First-principles data

compound, system, method, remark, surface-normal component of the infrared intensity per cell [km/mol]
α-quartz SiO2(10-10) slab with vicinal silanols at 7.6 per nm², "band of the antisymmetric C-H stretch of CH3 bonded to Si (6 modes per cell) at the reacting site after the step O-H* + SiMe3(NMe2) → O-SiMe3* + HNMe2, supercell cross-section 1.3 nm²", HSE06-D3(BJ), not checked against measurements; the product may have lower forms, 7.2